Task: estimate the HSE06 ΔSCF on r²SCAN+rVV10 geometries result for a surface Sn atom (bonded to 5 O, and to Cl of the adsorbate; 1.3 Å below the adsorbate-free surface's top heavy atom) beside reacted SiMe3Cl (split into C3H9Si (on O) and Cl (on Sn)) on clean rutile SnO2(110) (at a coverage of 0.78/nm²) (remark: its lab check passed, but had no case like this; its calibration, in a metal, may not carry over; other products may be lower; less sure, as electrons probably drifted into a level that the hole pulls down).
Answer: Sn 3d5/2 BE (vs. E_vac of the adsorbate-free surface, one-point calibration to experiment) 493.41 eV